According to r2SCAN+rVV10, Bi₃ScS₆ (No. 148) (at 300 K) has a cubic anharmonic force as a percentage of the harmonic force at classical thermal displacements of 20, a 100 × τ_4ph⁻¹/τ_total⁻¹ for heat-carrying modes of 11 and a percentage contribution of tunneling to thermal conductivity of 25. According to r²SCAN, Ca₂MgRuO₆ (No. 14) (at 600 K) has a cubic anharmonic force as a percentage of the harmonic force at classical thermal displacements of 23, a 100 × τ_4ph⁻¹/τ_total⁻¹ for heat-carrying modes of 13 and a percentage contribution of tunneling to thermal conductivity of 24. At the r2SCAN+U level, Ca₂Mn₃O₈ (No. 12) (at 600 K) shows a cubic anharmonic force as a percentage of the harmonic force at classical thermal displacements of 19, a 100 × τ_4ph⁻¹/τ_total⁻¹ for heat-carrying modes of 6 and a percentage contribution of tunneling to thermal conductivity of 6. At the r2SCAN+U level, Ca2MgFe(CO3)4 (P-1) (at 600 K) shows a cubic anharmonic force as a percentage of the harmonic force at classical thermal displacements of 18, a 100 × τ_4ph⁻¹/τ_total⁻¹ for heat-carrying modes of 29 and a percentage contribution of tunneling to thermal conductivity of 35. According to r²SCAN, Dy2S3 (Pnma) (at 600 K) has a cubic anharmonic force as a percentage of the harmonic force at classical thermal displacements of 22, a 100 × τ_4ph⁻¹/τ_total⁻¹ for heat-carrying modes of 10 and a percentage contribution of tunneling to thermal conductivity of 15. According to r²SCAN, wolframite InTaO₄ (No. 13) (at 300 K) has a cubic anharmonic force as a percentage of the harmonic force at classical thermal displacements of 14, a 100 × τ_4ph⁻¹/τ_total⁻¹ for heat-carrying modes of 4 and a percentage contribution of tunneling to thermal conductivity of 3. According to r2SCAN+rVV10, RhSeF (No. 12) (at 600 K) has a cubic anharmonic force as a percentage of the harmonic force at classical thermal displacements of 22, a 100 × τ_4ph⁻¹/τ_total⁻¹ for heat-carrying modes of 10 and a percentage contribution of tunneling to thermal conductivity of 2. According to r2SCAN+rVV10, La3YS6 (R-3) (at 300 K) has a cubic anharmonic force as a percentage of the harmonic force at classical thermal displacements of 18, a 100 × τ_4ph⁻¹/τ_total⁻¹ for heat-carrying modes of 5 and a percentage contribution of tunneling to thermal conductivity of 6. According to r2SCAN+U, La₂MnGaO₆ (No. 14) (at 600 K) has a cubic anharmonic force as a percentage of the harmonic force at classical thermal displacements of 21, a 100 × τ_4ph⁻¹/τ_total⁻¹ for heat-carrying modes of 11 and a percentage contribution of tunneling to thermal conductivity of 32. At the r²SCAN level, CaGeS₂ (No. 26) (at 600 K) shows a cubic anharmonic force as a percentage of the harmonic force at classical thermal displacements of 28, a 100 × τ_4ph⁻¹/τ_total⁻¹ for heat-carrying modes of 16 and a percentage contribution of tunneling to thermal conductivity of 22. According to r2SCAN+rVV10, CuOsCl6 (C2/m) (at 300 K) has a cubic anharmonic force as a percentage of the harmonic force at classical thermal displacements of 18, a 100 × τ_4ph⁻¹/τ_total⁻¹ for heat-carrying modes of 25 and a percentage contribution of tunneling to thermal conductivity of 4. According to r²SCAN, SrPdTeO6 (P312) (at 600 K) has a cubic anharmonic force as a percentage of the harmonic force at classical thermal displacements of 19, a 100 × τ_4ph⁻¹/τ_total⁻¹ for heat-carrying modes of 10 and a percentage contribution of tunneling to thermal conductivity of 6.